Calculated properties

Calculations on the gas-phase dissociative ionization e⁻ + SnMe3(NMe2) → SnMe3 + NMe2⁺ + 2 e⁻ with PBE0-D3(BJ)//ωB97X-D3(BJ) (remark: not checked against measurements; a ground state's spin is unsure; the ion is taken intact, though it has a lower isomer) yield a thermochemical threshold energy at 0 K of 11.25 eV.
Calculations on the gas-phase dissociative ionization e⁻ + HiPr-amd → CH3CHNHC(CH3)NCH(CH3)2⁺ + CH3 + 2 e⁻ (parent molecule: N,N'-diisopropylacetamidine) with ωB97M-V//ωB97X-D3(BJ) yield a thermochemical threshold energy at 0 K of 8.96 eV.
With r2SCAN-D4//ωB97X-D3(BJ), we obtain for the gas-phase dissociative ionization e⁻ + W(O)Me2 → W(O)Me + CH3⁺ + 2 e⁻ (remark: not checked against measurements; a ground state's spin is unsure) a thermochemical threshold energy at 0 K of 13.30 eV.
With PBE0-D3(BJ)//ωB97X-D3(BJ), we obtain for the electron-induced loss of a singly charged hydrogen cation from gas-phase FeH(CO)3 leaving neutral Fe(CO)3 and 2 free electrons (remark: not checked against measurements) a thermochemical threshold energy at 0 K of 16.15 eV.
With PBE0-D3(BJ)//ωB97X-D3(BJ), we obtain for Cl-atom loss on electron ionization of gaseous PbCl3 (products: PbCl2⁺ + Cl + 2 e⁻) (remark: not checked against measurements) a thermochemical threshold energy at 0 K of 11.03 eV.
With ωB97M-V//ωB97X-D3(BJ), we obtain for the gas-phase dissociative electron attachment e⁻ + GeH(NMe2) → Ge(NMe2)⁻ + H (remark: not checked against measurements; a ground state's spin is unsure) a thermochemical threshold energy at 0 K of 2.68 eV.
With r2SCAN-D4//ωB97X-D3(BJ), we obtain for the gas-phase DEA pathway from In(OH)3 to the fragment anion OH⁻ and its neutral counterpart In(OH)2 (remark: not checked against measurements) a thermochemical threshold energy at 0 K of 1.70 eV.
With PBE0-D3(BJ)//ωB97X-D3(BJ), we obtain for the electron-induced loss of a singly charged chlorine cation from gas-phase ZnFCl leaving neutral ZnF and 2 free electrons (remark: not checked against measurements) a thermochemical threshold energy at 0 K of 17.28 eV.
With PBE0-D3(BJ)//ωB97X-D3(BJ), we obtain for the reaction Pd(PF3)3(g) + e⁻ → Pd(PF3)2⁻(g) + PF3(g) (remark: not checked against measurements) a thermochemical threshold energy at 0 K of 0.23 eV.
With r2SCAN-D4//ωB97X-D3(BJ), we obtain for the reaction CH2SH(g) + e⁻ → CH2⁻(g) + SH(g) (parent molecule: sulfanylmethyl radical) (remark: not checked against measurements) a thermochemical threshold energy at 0 K of 3.21 eV.
Calculations on the electron-induced heterolytic cleavage CF2BrI → CF2I⁺ + Br⁻ in the gas phase with CCSD(T)//ωB97X-D3(BJ) (remark: not checked against measurements) yield a thermochemical threshold energy at 0 K of 7.48 eV.
With ωB97M-V//ωB97X-D3(BJ), we obtain for the electron-induced loss of a singly charged fluorine cation from gas-phase CF3COF leaving neutral CF3CO and 2 free electrons (parent molecule: trifluoroacetyl fluoride) a thermochemical threshold energy at 0 K of 22.53 eV.
Calculations on the dissociative attachment process e + SnFI2 → I⁻ + SnFI in the gas phase with B2GP-PLYP-D3(BJ)//ωB97X-D3(BJ) (remark: not checked against measurements) yield a thermochemical threshold energy at 0 K of -2.08 eV.
With B2GP-PLYP-D3(BJ)//ωB97X-D3(BJ), we obtain for InCl2⁻ formation from gaseous InCl2(NH3) by electron-induced dipolar dissociation with loss of NH3⁺ (remark: not checked against measurements) a thermochemical threshold energy at 0 K of 7.58 eV.
Calculations on the gas-phase dissociative electron attachment e⁻ + AlCl2(dmp) → AlCl2⁻ + dmp (dmp: 3-dimethylaminopropyl) with r2SCAN-D4//ωB97X-D3(BJ) (remark: not checked against measurements) yield a thermochemical threshold energy at 0 K of 2.35 eV.
With ωB97M-V//ωB97X-D3(BJ), we obtain for the OH⁺ + Mn(OH) + 2e⁻ fragmentation channel of gas-phase Mn(OH)2 under electron impact (remark: not checked against measurements) a thermochemical threshold energy at 0 K of 17.37 eV.